Calculated properties

Compound & Symmetry & Method & Mean atomic volume [Å3/atom] \\
\hline
Nb$_{5}$N$_{2}$ & C2/c & r2SCAN & 14.3 \\
Ca$_{3}$ZnCoO$_{6}$ & C2/c & r²SCAN+U & 11.7 \\
SrGa$_{2}$Sn$_{3}$ & Pnma & r2SCAN & 27.8 \\
CrTiO$_{4}$ & I$\bar{4}$ & r²SCAN+U & 10.0 \\
CaCuSnS$_{2}$ & P2$_{1}$/m & r2SCAN & 21.2 \\
NaScTe$_{2}$ & P$\bar{3}$m1 & r2SCAN & 29.1 \\
EuTa$_{2}$S$_{6}$ & P$\bar{1}$ & r2SCAN & 23.1 \\
In$_{3}$WO$_{6}$ & R$\bar{3}$ & r²SCAN+U & 12.7 \\